formula, space group, method, result
MnF3, Pm-3m, r²SCAN+U, ε_2 at 0.5 eV excluding the intraband (Drude) term 2.7; ε_2 at 0.75 eV excluding the intraband (Drude) term 3.0; ε_2 at 1 eV excluding the intraband (Drude) term 3.7; ε_2 at 1.25 eV excluding the intraband (Drude) term 4.4; ε_2 at 1.5 eV excluding the intraband (Drude) term 4.1; ε_2 at 2 eV excluding the intraband (Drude) term 1.6
LaPd₄Ga₈, "I4/mmm, no. 139", r2SCAN, ε_2 at 0.5 eV excluding the intraband (Drude) term 72; ε_2 at 0.75 eV excluding the intraband (Drude) term 47; ε_2 at 1 eV excluding the intraband (Drude) term 33; ε_2 at 1.25 eV excluding the intraband (Drude) term 32; ε_2 at 1.5 eV excluding the intraband (Drude) term 32; ε_2 at 2 eV excluding the intraband (Drude) term 27
NiPd₄AlAs, "P4/mmm, no. 123", r2SCAN, ε_2 at 0.5 eV excluding the intraband (Drude) term 18; ε_2 at 0.75 eV excluding the intraband (Drude) term 42; ε_2 at 1 eV excluding the intraband (Drude) term 63; ε_2 at 1.25 eV excluding the intraband (Drude) term 83; ε_2 at 1.5 eV excluding the intraband (Drude) term 45; ε_2 at 2 eV excluding the intraband (Drude) term 21
SrMg₆Ag₆, "Immm, no. 71", r2SCAN, ε_2 at 3 eV excluding the intraband (Drude) term 3.6; ε_2 at 5 eV excluding the intraband (Drude) term 3.1
IrPtGe₄, "I4₁/amd, no. 141", r2SCAN, ε_2 at 3 eV excluding the intraband (Drude) term 14; ε_2 at 5 eV excluding the intraband (Drude) term 10
Ti₂FeGa, "P4/mmm, no. 123", r2SCAN, ε_2 at 3 eV excluding the intraband (Drude) term 21; ε_2 at 5 eV excluding the intraband (Drude) term 9.9
RbAcAu₂Sb₂, "P3̄m1, no. 164", r²SCAN+rVV10, ε_2 at 0.5 eV excluding the intraband (Drude) term 14; ε_2 at 0.75 eV excluding the intraband (Drude) term 11; ε_2 at 1 eV excluding the intraband (Drude) term 6.1; ε_2 at 1.25 eV excluding the intraband (Drude) term 8.8; ε_2 at 1.5 eV excluding the intraband (Drude) term 12; ε_2 at 2 eV excluding the intraband (Drude) term 12
HfCu₃Si₂, "C2/m, no. 12", r2SCAN, ε_2 at 0.5 eV excluding the intraband (Drude) term 58; ε_2 at 0.75 eV excluding the intraband (Drude) term 36; ε_2 at 1 eV excluding the intraband (Drude) term 27; ε_2 at 1.25 eV excluding the intraband (Drude) term 22; ε_2 at 1.5 eV excluding the intraband (Drude) term 22; ε_2 at 2 eV excluding the intraband (Drude) term 19
Co₄Ni₄Rh, "I4/mmm, no. 139", r2SCAN, ε_2 at 0.5 eV excluding the intraband (Drude) term 104; ε_2 at 0.75 eV excluding the intraband (Drude) term 52; ε_2 at 1 eV excluding the intraband (Drude) term 39; ε_2 at 1.25 eV excluding the intraband (Drude) term 33; ε_2 at 1.5 eV excluding the intraband (Drude) term 29; ε_2 at 2 eV excluding the intraband (Drude) term 24
ZrIrSn, "P6̄2c, no. 190", r2SCAN, ε_2 at 3 eV excluding the intraband (Drude) term 18; ε_2 at 5 eV excluding the intraband (Drude) term 12
Ba₅Ga₅Bi, "P6̄m2, no. 187", r2SCAN, ε_2 at 3 eV excluding the intraband (Drude) term 14; ε_2 at 5 eV excluding the intraband (Drude) term 4.5
ScTiB4, P6/mmm, r2SCAN, ε_2 at 0.5 eV excluding the intraband (Drude) term 23; ε_2 at 0.75 eV excluding the intraband (Drude) term 9.4; ε_2 at 1 eV excluding the intraband (Drude) term 5.3; ε_2 at 1.25 eV excluding the intraband (Drude) term 6.8; ε_2 at 1.5 eV excluding the intraband (Drude) term 11; ε_2 at 2 eV excluding the intraband (Drude) term 15
BaRh₃BAs, "Cmcm, no. 63", r2SCAN, ε_2 at 0.5 eV excluding the intraband (Drude) term 15; ε_2 at 0.75 eV excluding the intraband (Drude) term 18; ε_2 at 1 eV excluding the intraband (Drude) term 23; ε_2 at 1.25 eV excluding the intraband (Drude) term 28; ε_2 at 1.5 eV excluding the intraband (Drude) term 25; ε_2 at 2 eV excluding the intraband (Drude) term 21
EuMgCdAs₂, "P3m1, no. 156", r2SCAN, ε_2 at 0.5 eV excluding the intraband (Drude) term 7.8; ε_2 at 0.75 eV excluding the intraband (Drude) term 5.2; ε_2 at 1 eV excluding the intraband (Drude) term 4.5; ε_2 at 1.25 eV excluding the intraband (Drude) term 3.3; ε_2 at 1.5 eV excluding the intraband (Drude) term 3.1; ε_2 at 2 eV excluding the intraband (Drude) term 2.9
La₂AsS, "P4/mmm, no. 123", r²SCAN+rVV10, ε_2 at 0.5 eV excluding the intraband (Drude) term 8.7; ε_2 at 0.75 eV excluding the intraband (Drude) term 3.1; ε_2 at 1 eV excluding the intraband (Drude) term 1.1; ε_2 at 1.25 eV excluding the intraband (Drude) term 0.70; ε_2 at 1.5 eV excluding the intraband (Drude) term 0.91; ε_2 at 2 eV excluding the intraband (Drude) term 3.1
Ca₄Al₂N, "I4₁/amd, no. 141", r2SCAN, ε_2 at 0.5 eV excluding the intraband (Drude) term 5.1; ε_2 at 0.75 eV excluding the intraband (Drude) term 9.9; ε_2 at 1 eV excluding the intraband (Drude) term 11; ε_2 at 1.25 eV excluding the intraband (Drude) term 16; ε_2 at 1.5 eV excluding the intraband (Drude) term 13; ε_2 at 2 eV excluding the intraband (Drude) term 12
BaCu₃, "R3̄m, no. 166", r2SCAN, ε_2 at 3 eV excluding the intraband (Drude) term 6.3; ε_2 at 5 eV excluding the intraband (Drude) term 4.1
SrPd₅P₂, "Immm, no. 71", r2SCAN, ε_2 at 3 eV excluding the intraband (Drude) term 9.2; ε_2 at 5 eV excluding the intraband (Drude) term 5.0
BaCa₆Mg, "R3̄m, no. 166", r2SCAN, ε_2 at 3 eV excluding the intraband (Drude) term 2.1; ε_2 at 5 eV excluding the intraband (Drude) term 2.8
La₂CoAgIn, "P4/mmm, no. 123", r2SCAN, ε_2 at 3 eV excluding the intraband (Drude) term 10; ε_2 at 5 eV excluding the intraband (Drude) term 6.2
SrLaRh₂N₂, "P4̄m2, no. 115", r2SCAN, ε_2 at 3 eV excluding the intraband (Drude) term 6.7; ε_2 at 5 eV excluding the intraband (Drude) term 5.0
YPt₃P, "P4mm, no. 99", r2SCAN, ε_2 at 0.5 eV excluding the intraband (Drude) term 47; ε_2 at 0.75 eV excluding the intraband (Drude) term 47; ε_2 at 1 eV excluding the intraband (Drude) term 34; ε_2 at 1.25 eV excluding the intraband (Drude) term 35; ε_2 at 1.5 eV excluding the intraband (Drude) term 34; ε_2 at 2 eV excluding the intraband (Drude) term 19
TiPd₄Au, "Cmme, no. 67", r2SCAN, ε_2 at 3 eV excluding the intraband (Drude) term 19; ε_2 at 5 eV excluding the intraband (Drude) term 5.0
Zr₂TaC₃, "Pnma, no. 62", r2SCAN, ε_2 at 3 eV excluding the intraband (Drude) term 12; ε_2 at 5 eV excluding the intraband (Drude) term 12
Pd₅ZnAl₆, "P2/m, no. 10", r2SCAN, ε_2 at 3 eV excluding the intraband (Drude) term 11; ε_2 at 5 eV excluding the intraband (Drude) term 5.8
Sn2TaNbS4, P-6m2, r2SCAN, ε_2 at 0.5 eV excluding the intraband (Drude) term 24; ε_2 at 0.75 eV excluding the intraband (Drude) term 8.5; ε_2 at 1 eV excluding the intraband (Drude) term 13; ε_2 at 1.25 eV excluding the intraband (Drude) term 9.2; ε_2 at 1.5 eV excluding the intraband (Drude) term 9.0; ε_2 at 2 eV excluding the intraband (Drude) term 9.4
CaLaNi₂P₂, "P3̄m1, no. 164", r2SCAN, ε_2 at 0.5 eV excluding the intraband (Drude) term 40; ε_2 at 0.75 eV excluding the intraband (Drude) term 30; ε_2 at 1 eV excluding the intraband (Drude) term 17; ε_2 at 1.25 eV excluding the intraband (Drude) term 10; ε_2 at 1.5 eV excluding the intraband (Drude) term 7.4; ε_2 at 2 eV excluding the intraband (Drude) term 15
BaPd₄Bi₁₂, "Im3̄, no. 204", r²SCAN+rVV10, ε_2 at 0.5 eV excluding the intraband (Drude) term 92; ε_2 at 0.75 eV excluding the intraband (Drude) term 48; ε_2 at 1 eV excluding the intraband (Drude) term 35; ε_2 at 1.25 eV excluding the intraband (Drude) term 34; ε_2 at 1.5 eV excluding the intraband (Drude) term 40; ε_2 at 2 eV excluding the intraband (Drude) term 22
Sr₂GeSi₂, "C2/m, no. 12", r2SCAN, ε_2 at 0.5 eV excluding the intraband (Drude) term 23; ε_2 at 0.75 eV excluding the intraband (Drude) term 22; ε_2 at 1 eV excluding the intraband (Drude) term 22; ε_2 at 1.25 eV excluding the intraband (Drude) term 15; ε_2 at 1.5 eV excluding the intraband (Drude) term 15; ε_2 at 2 eV excluding the intraband (Drude) term 10
La4Mg3Sn, R-3m, r2SCAN, ε_2 at 3 eV excluding the intraband (Drude) term 11; ε_2 at 5 eV excluding the intraband (Drude) term 5.6
La2Cu7Zn2Al, P2/m, r2SCAN, ε_2 at 3 eV excluding the intraband (Drude) term 9.9; ε_2 at 5 eV excluding the intraband (Drude) term 8.2
La2Ni3CuGa4, P-4m2, r2SCAN, ε_2 at 0.5 eV excluding the intraband (Drude) term 84; ε_2 at 0.75 eV excluding the intraband (Drude) term 49; ε_2 at 1 eV excluding the intraband (Drude) term 36; ε_2 at 1.25 eV excluding the intraband (Drude) term 21; ε_2 at 1.5 eV excluding the intraband (Drude) term 21; ε_2 at 2 eV excluding the intraband (Drude) term 13